compound & space group & system & functional & remark & result \\
\hline
Cu2Pt3Ni3Fe4 & I4/mmm, #139 & - & EAM (force field) & - & V/N 11.8 A^3/atom \\
MoCs2F6 & P-3m1, #164 & - & rVV10 & - & maximum atom-resolved spin moment 1.644 μB \\
chalcopyrite AlAgS2 & - & hafnium-on-silver substitution, site fraction 1/8 & DFT (r2SCAN) & doubtful: differences from other cells or methods may come from unequal k-meshes, smearings or other settings & maximum atom-resolved spin moment 0.997 μB \\
MgKSbCl6 (11-20) & P312, #149 & t_film = 6.7 Å & hybrid DFT (HSE06) & - & ionization energy 7.96 eV \\
RhSb (001) & Pnma, #62 & t_film = 12.6 Å & DFT (r2SCAN) & - & vacuum work function 4.68 eV \\
Al6Ge5 & R-3c, #167 & silver-on-aluminum substitution, site fraction 1/24 & rev-vdW-DF2 & - & theoretical largest eigenvalue gap in the neighborhood of the Fermi level 0.245 eV; theoretical energy gap between occupied and unoccupied states 0.000 eV \\
Ni2CoTi & P4/mmm, #123 & zinc-on-nickel substitution, site fraction 1/16 & DFT (PBEsol) & - & a 3.505 angstrom; unit-cell parameter c 3.664 angstrom; average distance from the dopant site to its 12 nearest neighbors 2.547 angstrom; relative change in volume per atom 0.631 % \\
ZnAgPS4 (100) & I-4, #82 & t_film = 5.7 Å & DFT (PBEsol) & - & EA 3.70 eV \\